[DFT (PBE)] Ga2PSb (P3m1), (11-20) surface, 4.1 Å film: nearest-neighbor distance averaged over all atoms = 2.398 Å, vertical distance between the film's topmost and bottommost nuclei = 2.992 Å, shortest interatomic contact = 2.318 Å